NbMoS4, nanosheet
functional: SCAN
valence band maximum below the vacuum level: 6.1 eV

ZnCd3S4 (Cm, #8), ε_[001] = +2%, uniaxial
functional: PBE+D3(BJ)
strain energy Es: 1.538 meV per atom
uniaxial stress σ (positive in tension): 1.023 GPa

GaAlNSb (P3m1, #156)
functional: PBE
atomic volume: 20 Å3/atom

Pb3Sn2TiO9 (Pm, #6)
functional: PBEsol
me*: 0.44 m0

TiNbAlC (P-3m1, #164)
functional: r2SCAN
lattice parameter a: 3.074 Å
c-axis length: 27.75 Å
crystallographic density Dx: 5.259 g/cc
mean nearest-neighbour distance: 2.322 Å
minimum first-shell coordination distance d_min of C: 2.102 Å
longest C bond length in the first coordination shell: 2.197 Å

double perovskite Cs2NaScCl6
functional: PBEsol
lowest optical phonon frequency at Γ (imaginary shown as negative): 34.12 1/cm
orientationally averaged electronic relative permittivity εr,∞: 3.026
long-wavelength index of refraction (isotropic average): 1.740
birefringence Δn (ne − no): 0.000

TaNbC (P2/m)
functional: LDA
DOS within ~0.2 eV of EF: 0.344 states/eV per atom

rutile TiO2
functional: CHGNet 0.3.0 (machine-learned potential)
single-crystal elastic constant C44: 92.44 GPa
νH: 0.300
longitudinal sound speed in the polycrystalline material: 8.777 km s⁻¹
aggregate shear-wave velocity VS: 4.694 km s⁻¹
ΘD (elastic): 708.4 K
expt.: C44 123.9 GPa (rutile, single crystal), Poisson's ratio 0.28 (296 K, purity 99.6%, sample density 4.01 g/cm3), longitudinal speed of sound 9.26 km/s (rutile, polycrystal, Hill average from single-crystal data), transverse speed of sound 5.14 km/s (rutile, polycrystal, Hill average from single-crystal data), Debye temperature 760 K (rutile)

As, nanosheet
functional: MS2
valence band maximum below the vacuum level: 4.1 eV

CoF2 (P42/mnm)
functional: PW91
magnetic moment per atom: 1.0 μB per atom

KC (I4_1/acd, #142)
functional: PET-OMAD-S (machine-learned potential)
GH: 7.99 GPa
Young's modulus E in the Hill approximation: 21.12 GPa
single-crystal elastic constant C11: 30.84 GPa
single-crystal elastic constant C12: 16.16 GPa
single-crystal elastic constant C13: 11.80 GPa
single-crystal elastic constant C33: 35.84 GPa

Cr3MnSe4 (P2/m, #10), ε_[100] = +2.4%, uniaxial
functional: PET-OMat-S (machine-learned potential)
atomic volume: 19 Å3/atom